ωB97M-V//ωB97X-D3(BJ) gives gaseous Sb(NH2) (name: amidoantimony) (remark: a ground state's spin is unsure) a weight of Sb-centered 5p orbitals in the vertical-ionization hole orbital of 81 %, a weight of N-centered 2p orbitals in the vertical-ionization hole orbital of 17 % and a root-mean-square radius of the orbital emptied on vertical ionisation of 1.8 Å.